Relaxed structures from a DFT study of these cases:
- H2 adsorbed on a full inhibitor layer of ethanol (bound by EtOH + OH* → C2H5O* + H2O; 4.5 per nm²) on hydroxylated monoclinic ZrO2(-111), with 4.5 bridging OH per nm²
- the reaction C2H5O* + H2 → EtOH + H* at a full inhibitor layer of ethanol (bound by EtOH + OH* → C2H5O* + H2O; 4.5 per nm²) on hydroxylated monoclinic ZrO2(-111), with 4.5 bridging OH per nm²

They can include metastable forms and reference structures, such as a clean host or a free molecule. Learned potentials proposed many of the starting structures, and made any amorphous part.

A slab (C12H38O78Zr36), relaxed in r2SCAN+rVV10 with the first 45 atoms held:
164
Lattice="11.9703 0 0 -4.9808 11.1149 0 0 0 30" pbc="T T F"
H 0.136 2.003 6.001
H 6.455 5.707 6.001
H 0.808 9.414 6
H 7.439 2.711 6.131
H 1.79 6.416 6.131
H -3.862 10.115 6.135
O -0.314 2.757 6.399
O 6.005 6.461 6.4
O 0.357 10.167 6.4
O 7.946 3.331 6.665
O 2.297 7.037 6.664
O -3.355 10.739 6.665
O 10.665 0.424 7.316
O 5.014 4.129 7.315
O -0.636 7.834 7.316
O 4.149 0.677 7.63
O 8.146 0.699 7.563
Zr 9.684 2.355 7.648
O -1.501 4.382 7.631
O 2.496 4.404 7.561
Zr 4.033 6.059 7.648
O -3.155 8.109 7.562
O 4.819 8.087 7.63
Zr -1.617 9.764 7.648
Zr 3.741 2.632 8.046
Zr -1.91 6.337 8.046
Zr 4.411 10.042 8.046
Zr 6.226 0.108 8.101
Zr 0.575 3.813 8.1
Zr 6.894 7.518 8.101
O 1.751 2.014 8.175
O 8.07 5.719 8.178
O 2.42 9.424 8.178
Zr 0.501 0.4 8.405
Zr 6.821 4.106 8.405
Zr 1.17 7.811 8.405
O 5.89 2.14 8.743
O 0.24 5.845 8.743
O 6.559 9.55 8.743
O -0.659 2.231 9.026
O 5.661 5.936 9.027
O 0.01 9.641 9.027
O 8.57 3.07 9.241
O 2.919 6.775 9.241
O -2.731 10.48 9.241
O 3.797 3.038 9.985
O -1.848 6.727 9.982
O 4.474 10.448 9.985
O 6.682 0.184 10.309
O 1.031 3.886 10.307
O 7.35 7.604 10.307
O 0.247 0.32 10.542
O 6.565 4.028 10.536
O 0.913 7.732 10.543
Zr 5.556 2.04 10.849
Zr 6.215 9.443 10.849
Zr -0.089 5.73 10.851
O 4.249 0.471 11.004
O -1.403 4.162 11.026
O 4.904 7.873 10.992
Zr 6.044 6.037 11.134
Zr -0.257 2.326 11.162
Zr 0.393 9.748 11.162
Zr 8.622 3.545 11.266
Zr 2.961 7.258 11.271
Zr -2.678 10.991 11.257
O -1.554 9.149 11.436
O 9.766 1.723 11.466
O 4.108 5.447 11.464
Zr 8.419 0.162 11.583
Zr 2.766 3.865 11.598
Zr -2.868 7.573 11.563
O 1.805 1.885 11.904
O 8.113 5.574 11.876
O 2.449 9.29 11.895
O 7.304 1.994 12.064
O 1.648 5.696 12.069
O -3.991 9.407 12.081
O 4.536 2.916 12.438
O -1.124 6.6 12.44
O 5.158 10.245 12.447
O 6.167 6.655 13.139
O -0.145 2.91 13.165
O 0.455 10.269 13.19
O 8.99 3.658 13.448
O -2.27 11.085 13.395
O 3.322 7.376 13.453
O 8.132 0.078 13.712
O 2.489 3.795 13.726
O -3.174 7.49 13.679
O 0.193 0.238 13.959
Zr 7.893 5.496 14.021
Zr 2.214 9.207 14.043
Zr 1.57 1.749 14.117
O 6.57 3.952 14.172
O 0.902 7.638 14.201
Zr -3.553 9.53 14.25
Zr 7.733 2.101 14.367
Zr 4.592 3.359 14.376
Zr 2.091 5.815 14.374
Zr -1.076 7.024 14.386
Zr 5.257 10.759 14.376
O 5.782 1.531 14.711
Zr -1.23 3.598 14.659
O 0.121 5.233 14.726
Zr 5.096 7.315 14.663
Zr -0.63 11.024 14.732
O 6.528 9.007 14.836
O 9.844 1.623 14.908
O 4.204 5.389 14.906
O -1.526 8.984 14.943
O 3.384 1.831 15.131
O -2.341 5.458 15.148
O 4.014 9.149 15.137
O 0.433 2.632 15.719
O 6.795 6.375 15.682
O 1.104 10.064 15.712
O -2.979 10.909 15.817
O 7.886 2.71 16.287
O 2.194 6.37 16.317
H 7.94 7.733 16.744
H 7.226 0.309 16.784
H 6.539 4.186 16.796
H 0.883 7.877 16.814
H 1.406 4.052 16.865
C 7.313 6.842 16.914
C 1.625 10.531 16.948
C 0.781 3.16 16.993
H -0.147 0.623 17.143
H 0.312 6.232 17.134
H 6.038 2.531 17.163
C 6.908 3.211 17.152
C 1.205 6.884 17.163
H 6.795 9.965 17.189
C -3.184 10.807 17.205
H -1.048 4.309 17.259
H 7.96 6.071 17.346
H 3.779 4.462 17.375
H 5.542 7.974 17.438
H 2.268 9.757 17.381
H 4.827 0.537 17.468
H 1.369 2.417 17.541
H -2.731 9.874 17.58
C -4.66 10.849 17.573
H 2.327 0.519 17.701
H 3.981 3.847 17.749
C -0.482 3.51 17.76
H -1.136 2.641 17.865
C 6.173 7.178 17.855
C 0.482 10.861 17.889
H 5.55 6.298 18.027
H -0.135 9.977 18.069
C 7.453 3.349 18.563
H 8.315 4.02 18.572
C 1.71 6.975 18.592
H 2.595 7.613 18.639
H -4.791 10.876 18.658
H 5.831 0.12 18.847
H -0.242 3.891 18.756
H 6.545 7.54 18.817
H 7.78 2.378 18.941
H 1.988 5.987 18.964
H 6.693 3.75 19.239
H 0.945 7.393 19.251

A slab (C12H38O78Zr36), relaxed in r2SCAN+rVV10 with the first 45 atoms held:
164
Lattice="11.9703 0 0 -4.9808 11.1149 0 0 0 30" pbc="T T F"
H 0.136 2.003 6.001
H 6.455 5.707 6.001
H 0.808 9.414 6
H 7.439 2.711 6.131
H 1.79 6.416 6.131
H -3.862 10.115 6.135
O -0.314 2.757 6.399
O 6.005 6.461 6.4
O 0.357 10.167 6.4
O 7.946 3.331 6.665
O 2.297 7.037 6.664
O -3.355 10.739 6.665
O 10.665 0.424 7.316
O 5.014 4.129 7.315
O -0.636 7.834 7.316
O 4.149 0.677 7.63
O 8.146 0.699 7.563
Zr 9.684 2.355 7.648
O -1.501 4.382 7.631
O 2.496 4.404 7.561
Zr 4.033 6.059 7.648
O -3.155 8.109 7.562
O 4.819 8.087 7.63
Zr -1.617 9.764 7.648
Zr 3.741 2.632 8.046
Zr -1.91 6.337 8.046
Zr 4.411 10.042 8.046
Zr 6.226 0.108 8.101
Zr 0.575 3.813 8.1
Zr 6.894 7.518 8.101
O 1.751 2.014 8.175
O 8.07 5.719 8.178
O 2.42 9.424 8.178
Zr 0.501 0.4 8.405
Zr 6.821 4.106 8.405
Zr 1.17 7.811 8.405
O 5.89 2.14 8.743
O 0.24 5.845 8.743
O 6.559 9.55 8.743
O -0.659 2.231 9.026
O 5.661 5.936 9.027
O 0.01 9.641 9.027
O 8.57 3.07 9.241
O 2.919 6.775 9.241
O -2.731 10.48 9.241
O 3.797 3.039 9.982
O -1.848 6.728 9.984
O 4.474 10.449 9.984
O 6.682 0.183 10.308
O 1.03 3.887 10.306
O 7.351 7.604 10.308
O 0.247 0.32 10.542
O 6.565 4.028 10.537
O 0.913 7.732 10.543
Zr 5.558 2.039 10.847
Zr 6.215 9.443 10.85
Zr -0.09 5.731 10.852
O 4.249 0.47 11.003
O -1.403 4.162 11.025
O 4.904 7.874 10.989
Zr 6.044 6.038 11.135
Zr -0.258 2.326 11.163
Zr 0.394 9.748 11.161
Zr 8.622 3.545 11.267
Zr 2.961 7.259 11.269
Zr -2.678 10.991 11.256
O -1.553 9.148 11.437
O 9.767 1.724 11.469
O 4.107 5.448 11.463
Zr 8.419 0.162 11.583
Zr 2.764 3.865 11.594
Zr -2.868 7.572 11.566
O 1.803 1.886 11.902
O 8.114 5.575 11.878
O 2.449 9.291 11.897
O 7.305 1.993 12.062
O 1.648 5.697 12.069
O -3.99 9.408 12.082
O 4.532 2.913 12.43
O -1.122 6.598 12.447
O 5.157 10.244 12.448
O 6.168 6.663 13.137
O -0.143 2.92 13.166
O 0.456 10.268 13.19
O 8.993 3.659 13.449
O 3.322 7.377 13.45
O -2.27 11.088 13.396
O 8.134 0.082 13.713
O 2.486 3.791 13.721
O -3.172 7.492 13.683
O 0.189 0.244 13.951
Zr 7.894 5.497 14.022
Zr 2.213 9.207 14.045
Zr 1.572 1.75 14.116
O 6.573 3.95 14.159
O 0.902 7.639 14.206
Zr -3.557 9.534 14.249
Zr 7.734 2.104 14.367
Zr 4.595 3.356 14.364
Zr 2.096 5.814 14.372
Zr -1.076 7.026 14.393
Zr 5.256 10.762 14.376
O 5.781 1.528 14.698
Zr -1.226 3.601 14.662
Zr 5.089 7.313 14.661
Zr -0.628 11.026 14.728
O 0.129 5.243 14.754
O 6.526 9.011 14.837
O 9.843 1.63 14.919
O 4.215 5.376 14.883
O -1.528 8.991 14.948
O 3.385 1.833 15.135
O -2.34 5.455 15.147
O 4.013 9.153 15.134
O 0.441 2.637 15.723
O 6.786 6.372 15.676
O 1.103 10.067 15.712
O -2.998 10.916 15.816
O 7.85 2.709 16.291
O 2.277 6.403 16.295
H 7.201 0.335 16.781
H 1.475 4.045 16.836
H 6.503 4.19 16.782
H 7.87 7.732 16.792
H 0.924 7.861 16.833
C 7.248 6.834 16.931
C 1.62 10.544 16.947
C 0.828 3.17 16.983
H -0.179 0.645 17.115
H 5.988 2.534 17.142
C 6.861 3.212 17.142
C 1.328 6.901 17.193
H 6.759 9.987 17.182
C -3.218 10.825 17.203
H -0.969 4.361 17.267
H 0.476 6.205 17.253
H 7.885 6.067 17.384
H -1.611 7.866 17.415
H 5.456 7.961 17.396
H 2.281 9.782 17.375
H 4.801 0.511 17.478
H 1.404 2.418 17.529
H -2.775 9.894 17.591
C -4.697 10.875 17.558
H 2.293 0.536 17.698
C -0.411 3.56 17.771
H -1.665 7.204 17.754
C 6.065 7.152 17.824
H -1.078 2.705 17.903
H 5.429 6.272 17.945
C 0.475 10.848 17.894
H -0.122 9.952 18.077
H 2.784 7.76 18.531
C 7.389 3.347 18.56
H 8.256 4.011 18.579
C 1.933 7.077 18.574
H -4.836 10.916 18.642
H -0.142 3.95 18.756
H 6.389 7.492 18.81
H 5.822 0.113 18.85
H 7.705 2.374 18.942
H 2.291 6.119 18.958
H 6.624 3.754 19.227
H 1.198 7.482 19.276

A slab (C12H36O78Zr36), relaxed in r2SCAN+rVV10 with the first 45 atoms held:
162
Lattice="11.9703 0 0 -4.9808 11.1149 0 0 0 30" pbc="T T F"
H 0.136 2.003 6.001
H 6.455 5.707 6.001
H 0.808 9.414 6
H 7.439 2.711 6.131
H 1.79 6.416 6.131
H -3.862 10.115 6.135
O -0.314 2.757 6.399
O 6.005 6.461 6.4
O 0.357 10.167 6.4
O 7.946 3.331 6.665
O 2.297 7.037 6.664
O -3.355 10.739 6.665
O 10.665 0.424 7.316
O 5.014 4.129 7.315
O -0.636 7.834 7.316
O 4.149 0.677 7.63
O 8.146 0.699 7.563
Zr 9.684 2.355 7.648
O -1.501 4.382 7.631
O 2.496 4.404 7.561
Zr 4.033 6.059 7.648
O -3.155 8.109 7.562
O 4.819 8.087 7.63
Zr -1.617 9.764 7.648
Zr 3.741 2.632 8.046
Zr -1.91 6.337 8.046
Zr 4.411 10.042 8.046
Zr 6.226 0.108 8.101
Zr 0.575 3.813 8.1
Zr 6.894 7.518 8.101
O 1.751 2.014 8.175
O 8.07 5.719 8.178
O 2.42 9.424 8.178
Zr 0.501 0.4 8.405
Zr 6.821 4.106 8.405
Zr 1.17 7.811 8.405
O 5.89 2.14 8.743
O 0.24 5.845 8.743
O 6.559 9.55 8.743
O -0.659 2.231 9.026
O 5.661 5.936 9.027
O 0.01 9.641 9.027
O 8.57 3.07 9.241
O 2.919 6.775 9.241
O -2.731 10.48 9.241
O 3.798 3.029 9.981
O -1.842 6.735 9.982
O 4.471 10.457 9.982
O 6.681 0.181 10.311
O 1.031 3.9 10.309
O 7.352 7.602 10.31
O 0.247 0.324 10.538
O 6.563 4.03 10.539
O 0.915 7.731 10.547
Zr 5.562 2.034 10.846
Zr -0.096 5.733 10.849
Zr 6.219 9.452 10.844
O 4.253 0.463 11.01
O -1.412 4.162 10.99
O 4.912 7.88 10.975
Zr -0.269 2.329 11.155
Zr 6.035 6.046 11.154
Zr 0.404 9.743 11.185
Zr 8.617 3.551 11.268
Zr 2.968 7.289 11.26
Zr -2.673 10.986 11.255
O 4.097 5.45 11.449
O 9.767 1.732 11.486
O -1.543 9.137 11.46
Zr 8.41 0.155 11.593
Zr 2.772 3.865 11.577
Zr -2.873 7.568 11.562
O 1.797 1.887 11.891
O 8.095 5.584 11.885
O 2.457 9.302 11.914
O 7.302 1.996 12.066
O 1.656 5.705 12.093
O -3.985 9.41 12.072
O 4.526 2.907 12.425
O -1.16 6.533 12.442
O 5.165 10.264 12.43
O -0.136 2.992 13.153
O 6.121 6.626 13.18
O 0.482 10.293 13.206
O 8.985 3.675 13.446
O 3.38 7.392 13.389
O -2.258 11.093 13.395
O 8.138 0.097 13.723
O 2.476 3.801 13.697
O -3.175 7.497 13.682
O 0.212 0.262 13.914
Zr 7.875 5.51 14.023
O 0.863 7.648 13.977
Zr 1.583 1.762 14.082
Zr 2.233 9.17 14.122
O 6.562 3.957 14.164
Zr -3.557 9.535 14.245
Zr 2.096 5.842 14.269
Zr 5.277 10.8 14.346
Zr 7.735 2.118 14.361
Zr 4.587 3.351 14.361
Zr -1.065 7.048 14.37
O 5.783 1.534 14.715
Zr -1.223 3.613 14.664
Zr 5.026 7.33 14.722
Zr -0.616 11.026 14.72
O 6.543 9.015 14.816
O 9.857 1.68 14.905
O 0.219 5.316 14.894
O 4.144 5.327 14.928
O -1.507 8.983 14.941
O 3.372 1.834 15.127
O -2.309 5.455 15.123
O 4.096 9.247 15.1
O 0.437 2.617 15.698
O 6.77 6.381 15.71
O 2.692 7.257 15.816
O 1.102 10.056 15.752
O -3.011 10.881 15.835
O 7.866 2.748 16.283
H 7.077 0.502 16.693
H 7.975 7.772 16.657
H 1.707 3.83 16.771
H 6.539 4.243 16.787
C 0.94 3.065 16.944
C 7.385 6.87 16.888
C 1.557 10.695 16.94
H 5.994 2.592 17.12
C 6.879 3.255 17.135
H 6.697 9.973 17.118
H -0.169 0.626 17.166
C 2.459 7.474 17.184
C -3.248 10.719 17.211
H 4.665 0.61 17.34
H -0.622 4.514 17.331
H 8.086 6.118 17.266
H 1.457 7.909 17.323
H 1.432 2.232 17.454
H 3.182 8.223 17.54
H 2.253 10.039 17.465
H 5.632 7.949 17.556
H -2.844 9.75 17.55
C -4.728 10.811 17.557
H 2.289 0.377 17.761
C -0.191 3.616 17.792
H 1.752 5.539 17.805
H 3.514 5.69 17.793
C 0.369 11.016 17.828
H -0.978 2.867 17.91
C 6.338 7.197 17.932
C 2.581 6.212 18.017
H -0.188 10.109 18.072
H 5.778 6.3 18.203
C 7.399 3.361 18.558
H 8.265 4.026 18.596
H 7.092 10.788 18.639
H 5.669 0.381 18.756
H 0.162 3.902 18.785
H 6.795 7.61 18.834
H 7.714 2.38 18.922
H 2.558 6.453 19.083
H 6.629 3.752 19.229

A slab (C10H32O77Zr36), relaxed in r2SCAN+rVV10 with the first 45 atoms held:
155
Lattice="11.9703 0 0 -4.9808 11.1149 0 0 0 30" pbc="T T F"
H 0.136 2.003 6.001
H 6.455 5.707 6.001
H 0.808 9.414 6
H 7.439 2.711 6.131
H 1.79 6.416 6.131
H -3.862 10.115 6.135
O -0.314 2.757 6.399
O 6.005 6.461 6.4
O 0.357 10.167 6.4
O 7.946 3.331 6.665
O 2.297 7.037 6.664
O -3.355 10.739 6.665
O 10.665 0.424 7.316
O 5.014 4.129 7.315
O -0.636 7.834 7.316
O 4.149 0.677 7.63
O 8.146 0.699 7.563
Zr 9.684 2.355 7.648
O -1.501 4.382 7.631
O 2.496 4.404 7.561
Zr 4.033 6.059 7.648
O -3.155 8.109 7.562
O 4.819 8.087 7.63
Zr -1.617 9.764 7.648
Zr 3.741 2.632 8.046
Zr -1.91 6.337 8.046
Zr 4.411 10.042 8.046
Zr 6.226 0.108 8.101
Zr 0.575 3.813 8.1
Zr 6.894 7.518 8.101
O 1.751 2.014 8.175
O 8.07 5.719 8.178
O 2.42 9.424 8.178
Zr 0.501 0.4 8.405
Zr 6.821 4.106 8.405
Zr 1.17 7.811 8.405
O 5.89 2.14 8.743
O 0.24 5.845 8.743
O 6.559 9.55 8.743
O -0.659 2.231 9.026
O 5.661 5.936 9.027
O 0.01 9.641 9.027
O 8.57 3.07 9.241
O 2.919 6.775 9.241
O -2.731 10.48 9.241
O 3.796 3.039 9.983
O -1.85 6.725 9.985
O 4.473 10.447 9.985
O 6.683 0.182 10.307
O 1.028 3.887 10.306
O 7.351 7.603 10.31
O 0.246 0.32 10.542
O 6.567 4.029 10.537
O 0.913 7.732 10.542
Zr 5.557 2.039 10.848
Zr -0.092 5.731 10.852
Zr 6.215 9.443 10.851
O 4.248 0.471 11.001
O -1.404 4.163 11.034
O 4.906 7.873 10.994
Zr 6.045 6.038 11.137
Zr -0.257 2.327 11.162
Zr 0.392 9.748 11.155
Zr 8.62 3.543 11.272
Zr 2.962 7.253 11.269
Zr -2.679 10.991 11.254
O -1.555 9.149 11.431
O 9.767 1.724 11.465
O 4.108 5.446 11.458
Zr 8.421 0.168 11.582
Zr 2.764 3.866 11.597
Zr -2.867 7.573 11.57
O 1.803 1.885 11.902
O 8.114 5.573 11.885
O 2.449 9.289 11.893
O 7.304 1.992 12.061
O 1.646 5.698 12.07
O -3.991 9.406 12.084
O 4.534 2.915 12.433
O -1.115 6.611 12.447
O 5.159 10.25 12.447
O 6.165 6.651 13.144
O -0.146 2.91 13.167
O 0.46 10.267 13.18
O 3.318 7.368 13.447
O -2.266 11.084 13.386
O 8.985 3.65 13.459
O 8.132 0.076 13.71
O 2.485 3.794 13.721
O -3.17 7.492 13.689
O 0.194 0.235 13.958
Zr 7.889 5.49 14.03
Zr 2.214 9.21 14.022
Zr 1.569 1.752 14.119
O 6.573 3.936 14.188
O 0.907 7.655 14.247
Zr -3.56 9.531 14.256
Zr 7.728 2.088 14.392
Zr 4.589 3.353 14.371
Zr 2.092 5.816 14.383
Zr -1.076 7.025 14.396
Zr 5.255 10.757 14.379
O 5.772 1.494 14.688
Zr -1.228 3.596 14.663
O 0.123 5.24 14.733
Zr 5.086 7.307 14.669
Zr -0.638 11.024 14.706
O 6.525 9.008 14.845
O 9.846 1.623 14.918
O 4.208 5.374 14.895
O -1.512 8.991 14.953
O 3.379 1.84 15.134
O 4.007 9.147 15.122
O -2.342 5.455 15.152
H 1.047 10.062 15.557
O 0.441 2.636 15.72
O 6.785 6.368 15.681
O -2.976 10.915 15.803
O 7.824 2.648 16.314
O 2.246 6.394 16.305
H 6.422 4.076 16.805
H 7.892 7.702 16.809
H 1.469 4.034 16.852
C 7.259 6.809 16.94
H 1.144 8.03 16.895
C 0.818 3.161 16.988
H 0.345 6.461 17.09
H 6.001 2.403 17.226
C 6.835 3.124 17.183
C 1.319 6.98 17.174
C -3.1 10.806 17.202
H -0.076 0.598 17.254
H -0.968 4.37 17.26
H 6.891 9.941 17.274
H 7.887 6.028 17.38
H 5.479 7.948 17.425
H 1.386 2.402 17.535
H -2.614 9.878 17.545
C -4.554 10.825 17.646
H 2.427 0.525 17.666
C -0.429 3.553 17.762
C 6.084 7.131 17.842
H -1.108 2.704 17.869
H 5.442 6.255 17.959
H 8.236 4.031 18.548
C 7.399 3.33 18.578
C 1.805 6.906 18.61
H 2.752 7.439 18.713
H -4.631 10.834 18.736
H -0.175 3.925 18.756
H 6.417 7.459 18.829
H 1.968 5.868 18.909
H 7.765 2.385 18.981
H 6.636 3.726 19.253
H 1.079 7.356 19.291
